We ran GGA-PBEsol on a single Pd adatom on Ti(0001) (remark: the same calculation in r2SCAN+rVV10 missed its lab check on metal adatoms; the program warned about an electronic state) and found that its adatom adsorption energy, E_ads = E(slab+atom) − E(slab) − E(atom) is -5.434 eV.
We ran r²SCAN on HSE06 geometries on Cl_O–Y_Zr in monoclinic ZrO2 (charge +1, spin 1/2, on the O site with 3 Zr at a mean 2.09 Å, about C1 symmetry, nucleus: Y with 6 O at 2.17 to 2.36 Å and 1 Cl at 2.74 Å, part of the defect, 3.76 Å from the atom with the most spin) (remark: this charge is never the stable one; the isotropic part lacks core polarization) and found that its ⁸⁹Y isotropic hyperfine coupling constant is 0.39 MHz and its ⁸⁹Y dipolar hyperfine coupling constant T (A∥ = A_iso + 2T) is -0.05 MHz.
When gaseous SbCl3(NMe3) (name: trichloro(trimethylamine)antimony) is calculated with G0W0@ωB97X-D3(BJ)//ωB97X-D3(BJ), the ionization energy of occupied level 1, counted from the highest, degenerate levels grouped is 9.3 eV.
When GaN(10-10), with one NH2 on each top Ga and one H on each top N, after adsorbing 6.1 HCl per nm² (0.99 nm² cell) is calculated with r²SCAN+rVV10, the pre-modification mean Bader charge of surface Ga that becomes bonded to 1 added Cl is 1.69 e, the Q_Bader (mean, after modification) of surface Ga bonded to 1 added Cl is 1.67 e, the average initial length of the Ga–N back bonds left unbroken by the modification, for surface Ga atoms that bond to 1 added Cl is 1.954 Å and the average backbond length to N after the modification for surface Ga bound to 1 of the added Cl (intact backbonds only) is 1.936 Å.
We ran rev-vdW-DF2//r²SCAN+rVV10 on the etch step (*N)3SiF + HF(g) + HF(g) → (*N)2SiF2 + *NH + HF(g) (HF breaking the Si-N back bond, with a second HF as the proton's relay) on amorphous Si3N4 surface with 4.3 F/nm² and 4.3 NH/nm² (Si site with initial bond lengths Si-F 1.58 Å and Si-N 1.73, 1.77, 1.80 Å, breaking the 1.80 Å bond, 1.16 nm² cell) (remark: not checked against measurements; one patch of a glass that a learned potential made; one site of one small amorphous model; the surface is metastable, as it has a lower form) and found that its E_coads (both molecules before reaction, negative when bound) is -1.10 eV.
When an O atom (bonded to H and C, and to Co of the surface) of intact adsorbed BuOH on clean Co(0001) (adsorbate coverage of 1.19 per nm²) is calculated with PBEsol ΔSCF on r²SCAN+rVV10 geometries (remark: not checked against measurements), the core-level O 1s binding-energy shift (relative to O bonded to H and C in gaseous BuOH, after adding the adsorbate-free surface's work function) is -0.57 eV.
When Si_In–Va_O in bixbyite In2O3 (charge +3, C1 symmetry, atom: the defect's Si, with 4 O as neighbours) is calculated with r²SCAN, the largest eigenvalue of the on-site force-constant matrix (all other atoms held fixed) is 40.0 eV/Å², the on-site force constant along the intermediate principal axis (all other atoms fixed) is 36.7 eV/Å² and the smallest eigenvalue of the on-site force-constant matrix with all other atoms held fixed is 26.9 eV/Å².
When a single Ni adatom at a B step (with a triangular microfacet) of Cu(111) is calculated with transition-state theory on PBEsol with r²SCAN+rVV10's prefactor (remark: the same calculation in r2SCAN+rVV10 missed its lab check on barriers), the hop-over (roll-over) step-descent rate per path at 25 °C is 0.22 s⁻¹, the hop-over (roll-over) step-descent rate per path at 100 °C is 92 s⁻¹, the hop-over (roll-over) step-descent rate per path at 250 °C is 89000 s⁻¹ and the hop-over (roll-over) step-descent rate per path at 400 °C is 4e+06 s⁻¹.
When the reaction AlCH3(g) + H* → AlH(CH3)* (insertion in a surface bond) at a surface N atom on H-covered InN(000-1) (H on three top atoms in four, 1.30 nm² cell) is calculated with transition-state theory on HSE06-D3(BJ)//r²SCAN+rVV10 (remark: not checked against measurements), the log10 k (s⁻¹) for barrier crossing from the adsorbed state, 400 °C is -1.8, the log10 k (s⁻¹) for barrier crossing from the adsorbed state, 550 °C is 0.8 and the log10 k (s⁻¹) for barrier crossing from the adsorbed state, 700 °C is 2.6.
We ran r²SCAN+rVV10//rev-vdW-DF2 on the reaction Si2H6* → 2 SiH3* on Ni/Si-terminated NiSi(111) precovered with 1.9 (EtCp) per nm² (in-plane cell area 1.54 nm²) (remark: not checked against measurements) and found that its ΔEr (each adsorbed species calculated separately) is -1.58 eV.
When the Pd_Zn defect in B4 ZnO (q = +2, S = 1, approx. C3v) is calculated with PBEsol on HSE06 geometries, the total oxygen spin population is 1.04 electrons, the total palladium spin population is 0.81 electrons and the total zinc spin population is 0.14 electrons.
We ran r²SCAN+rVV10 on an O atom (in C12H10Co2O6; bonded to C; one of 3 alike) of reacted dicobalt hexacarbonyl tert-butylacetylene (rearranged) on HfO2(-111) (monoclinic, clean surface) (adsorbate coverage of 0.76 per nm²) (remark: other products may be lower) and found that its O-C bond distance is 1.14 Å and its vertical offset Δz from the highest non-H atom of the pre-adsorption surface is 2.3 Å.
When the reaction Mo(NH3)(PF3)3* → Mo(PF3)3* + NH3* on Mo/N-terminated β-Mo2N(001) is calculated with RPBE//rev-vdW-DF2 (remark: this method puts whole depositions too far uphill; the program warned about an electronic state), the ΔEr (each adsorbed species calculated separately) is -0.71 eV.
When the Va_As defect in cubic AlAs (M_tot = 1 μ_B at q = +2, M_tot = 0 μ_B at q = +1) is calculated with HISS (remark: one charge is never the lowest (negative U); such values missed their lab check), the structural relaxation energy of the q = +2 state from the atomic positions of the q = +1 state is 0.73 eV, the HR factor, q = +2, starting at the q = +1 geometry is 41, the energy of the effective phonon mode at charge +2, 1D configuration coordinate for the +2/+1 transition is 17 meV, the structural relaxation energy of the q = +1 state from the atomic positions of the q = +2 state is 0.65 eV, the HR factor, q = +1, starting at the q = +2 geometry is 34 and the energy of the effective phonon mode at charge +1, 1D configuration coordinate for the +2/+1 transition is 19 meV.
We ran HSE06 (partly with r²SCAN force constants) + T-matrix and Boltzmann transport on the Ti_C defect in 4H-SiC (space group P63mc) (4H, Ti on the C(h) site, off-center (interstitial–vacancy-like), q = +1, 1 unpaired electron, 1×10²⁰ cm⁻³, no free-carrier scattering, T = 300 K, RTA) (remark: the same calculation in r2SCAN missed its lab check on dopants that give free carriers; the defect's scattering is probably a little low; leaves out scattering by the defect's spin or reorientation; from a small supercell, whose images affect the defect strongly) and found that its cut-off frequency below which phonon modes account for 50% of the lattice heat conduction is 2.4 THz and its MFP at the 50% point of the phonon thermal conductivity accumulation function is 2200 nm.
We ran LAK with a full core hole on r²SCAN geometries on an O atom (neighbours Ga at 1.79 Å (which has 4 O), In at 2.13 Å (5 O), In at 2.17 Å (4 O); 2.68 Å from the defect) at an O vacancy (charge 0; the missing O was bonded to 1 In, 2 Ga and 1 Zn; nearest metals Ga at 1.5 Å, In at 1.9 Å, Zn at 2.0 Å, Ga at 2.4 Å and In at 3.2 Å) in amorphous 2:1:3 indium-gallium-zinc oxide (remark: such values missed their lab check; a learned potential made the glass) and found that its O K-edge XANES onset shift (same atom, with defect minus without) is -0.08 eV and its shift in the center of gravity of the O K-edge absorption relative to the same atom without the defect is -0.37 eV.
We ran GGA-PBEsol on one adsorbed S atom on an Pd(111) substrate (remark: not checked against measurements) and found that its adatom adsorption energy, E_ads = E(slab+atom) − E(slab) − E(atom) is -5.676 eV.
We ran ωB97X-D3(BJ) on gaseous Ti(NH2)3Cp and found that its total dipole moment is 0.11 D.
We ran r²SCAN+rVV10 on the band of the Si-O stretch of O bonded to Hf and Si (mixed with the Hf-O stretch of O bonded to Hf and Si; one mode per cell) at the reacting site after the step Hf-O-H* + Hf(NMe2)4 → Hf-O-Hf(NMe2)3* + HNMe2 (earlier: HfCl4 binds at O-H and loses Cl as HCl, then H2O replaces the grafted group's Cl with OH, releasing HCl (three times)) on α-cristobalite SiO2(101) slab bearing 4.9 single silanols (≡Si-OH) per square nanometer of surface (in-plane cell area of 1.6 nm²) (remark: such values missed their lab check in r2SCAN+rVV10; the product may have lower forms) and found that its ω_harm is 1048 1/cm and its harmonic frequency of the deuterated isotopologue (D replacing H) is 1042 1/cm.
When an O atom (bonded to 2 In and 1 Ga; 2.31 Å from the defect) at interstitial H (charge -1; as a hydroxyl; nearest metals Ga at 2.6 Å, In at 2.7 Å, In at 2.9 Å, In at 2.9 Å and Ga at 2.9 Å) in amorphous In-Ga oxide (In:Ga = 1:1) is calculated with r²SCAN (remark: not checked against measurements; a learned potential made the glass; metals trap two of the electrons, and in HSE06 such forms are almost never as stable as charge +1; without the cell's charged background, about 0.2 eV higher per unit of positive charge; with the core hole its sign may differ), the O 1s binding energy shift in the initial-state approximation, relative to the O mean in the pristine film is -0.10 eV and the initial-state O 1s core-level shift (CLS) from the same atom's binding energy in the pristine structure is -0.20 eV.
We ran RPBE//rev-vdW-DF2 on the reaction Me-amd* → CH3NC(CH3)NCH2* + H* on Ru(10-15) precovered with 17.7 Si per nm² (1.35 nm² cell, Me-amd: N,N'-dimethylacetamidinate) (remark: not checked against measurements; the surface itself rearranges; the layer rearranges into a lower form than its reference; an adsorbed state may be short-lived; the layer is metastable) and found that its ΔEr (each adsorbed species calculated separately) is -0.37 eV.
When the reaction HI* → H* + I* on Si-terminated tetragonal MoSi2(112) precovered with 14.5 O per nm² (1.24 nm² cell) is calculated with harmonic transition-state theory on RPBE//rev-vdW-DF2 (remark: the surface itself rearranges; the layer rearranges into a lower form than its reference; the layer has a lower arrangement that the search missed; may include a further rebuilding of the surface), the lg(k_rev/s⁻¹) at 300 °C, site-normalised, unit coverages is -9.8.
We ran optB88-vdW//rev-vdW-DF2 on HCl adsorbed on Cl-precovered (5.2 nm⁻²) Si-terminated NbSi2(10-12) (in-plane cell area 1.53 nm²) (remark: the same calculation in rev-vdW-DF2 missed its lab check on clean surfaces) and found that its adsorption energy, with more negative values meaning stronger binding is -0.38 eV and its adsorption energy difference from the bare surface (positive if weaker) is -0.11 eV.
We ran PBEsol ΔSCF on HSE06 geometries on an O atom (bonded to 1 Si at 1.54 Å and 1 Ga at 1.85 Å with an angle of 155°; 2.6 Å from the defect's centre; 1.0 Å into the amorphous SiO2 from the interface at the Ga face (0001) of GaN) at an O vacancy (charge +2; 0.7 Å into the amorphous SiO2 from the interface at the Ga face (0001) of GaN) in a stack of GaN with SiO2 films on its polar faces (remark: atoms' shifts narrowly missed their lab check; one small model of the interface) and found that its ΔEB(O 1s) relative to the same atom in the defect-free system is 2.17 eV, its initial-state term of ΔEB(O 1s) relative to the same atom in the defect-free model is 2.11 eV and its final-state term of ΔEB(O 1s) relative to the same atom in the defect-free model is 0.06 eV.
When gaseous ScH(tBu)2⁺ (doublet, cation of: bis(tert-butyl)hydridoscandium) is calculated with ωB97X-D3(BJ), the lowest Hirshfeld spin population on one tert-butyl ligand is 0.01 and the highest Hirshfeld spin population on one tert-butyl ligand is 0.87.
When the W_i defect in zinc-blende BN (uncharged) is calculated with HSE06 (partly with r²SCAN force constants) + T-matrix (remark: not checked against measurements; from a small supercell, whose images affect the defect strongly), the frequency of the lowest phonon-scattering resonance, sharp or broad, determined from scattering phase shifts is 5.0 THz.
When the recoil ejection of GaBr from the surface of reconstructed OH-terminated amorphous InGaZnO4 after substitution of OH by Br at an areal density of 5.2 nm⁻² (kick along the outward normal to the group GaBr as a whole with ligands that it shared with its neighbours, which has 4 Ga-O and 1 Br-In bonds to the surface and whose Ga lies 2.33 Å below the highest atom, 1.16 nm² cell at 0 K, one trajectory after a recoil of 16.91 eV, the departing fragment being the kicked atoms with any ligands that hung on them, less any that have broken away) is calculated with r²SCAN molecular dynamics (remark: a learned potential made the glass), the surface-normal kinetic energy of the escaping fragment at 98.8 fs is 4.80 eV, the surface-normal kinetic energy of the escaping fragment at 119.8 fs is 4.01 eV, the surface-normal kinetic energy of the escaping fragment at 143.8 fs is 2.90 eV, the surface-normal kinetic energy of the escaping fragment at 170.14 fs is 2.37 eV, the surface-normal kinetic energy of the escaping fragment at 206.33 fs is 1.04 eV and the surface-normal kinetic energy of the escaping fragment at 258.88 fs is 0.62 eV.
We ran r²SCAN on zirconium diffusing by the vacancy mechanism in NbN (space group P-6m2) (Nb-substitutional, in a pair with V_Nb, rich limits at Δμi = 0 or zero vacancy formation energy, whichever is reached first, without other compounds) (remark: this method missed its lab check; diffusion in real samples may be far faster) and found that its Ea for diffusion, equilibrium cv, Nb-rich is 6.39 eV and its Ea for diffusion, equilibrium cv, N-rich is 3.73 eV.
We ran HSE on near-interface oxygen vacancy in a-HfO2/a-Al2O3 (5.0 Å deep in a-Al2O3 from interface 1, bonded to 3 Al, for EF at the valence band edge of a-HfO2 and O2 molecules as the reservoir) (remark: one site in one model; includes a wider rearrangement of the stack; not converged with the cell's size; an unsure charge correction; not checked against measurements) and found that its E_form(q = +1) is 3.48 eV.
We ran GGA-PBEsol on Zn_3 on bare Si(100)-p(2×2) featuring buckled surface dimers, no passivation (lowest-lying isomer found, unreacted with the support) (remark: the same calculation in r2SCAN+rVV10 missed its lab check; may include a change of the surface itself) and found that its island binding energy per atom with respect to well-separated adatoms (> 0 if bound) is 0.06 eV, its energy required to detach a single atom from the cluster onto the bare surface as an isolated adatom is 0.02 eV, its E_f/atom, referenced to the bulk metal is 0.13 eV and its cohesive energy per atom of the adsorbed cluster, including its bonding to the surface, vs. free atoms (positive = bound) is 1.45 eV.
When an H atom (neighbours Zn at 1.69 Å (which has 3 O), Zn at 1.72 Å (3 O); nearest O at 2.60 and 2.84 Å) at an O vacancy holding one H (charge +1; as H on metal; the missing O was bonded to 1 Ga and 3 Zn; nearest metals Zn at 1.8 Å, Zn at 1.8 Å, Zn at 2.2 Å, Ga at 2.7 Å and Zn at 3.3 Å) in amorphous 1:1:2 indium-gallium-zinc oxide is calculated with r²SCAN (remark: such values missed their lab check, which had only other elements; a learned potential made the glass), the quadrupolar coupling C_Q(²H) is 0.054 MHz and the electric-field-gradient (EFG) asymmetry η is 0.39.
When the Li_C defect in C (space group Fd-3m) (charge +1, spin 1, about C3v symmetry, nucleus: Li with 10 C at 1.73 to 2.43 Å, part of the defect, 1.73 Å from the atom with the most spin) is calculated with HSE (remark: may be spin-contaminated), the isotropic HFCC of ⁷Li is 76.5 MHz, the dipolar HFCC A_dip of ⁷Li (A∥ = A_iso + 2A_dip) is -6.59 MHz, the ⁷Li quadrupole coupling constant (QCC) is -0.09 MHz, the net spin within the atom's Voronoi cell is 0.223 electrons, the integrated s spin density inside the atomic PAW sphere is 0.019 electrons and the net p-electron spin within the atom's projector augmented-wave sphere is 0.067 electrons.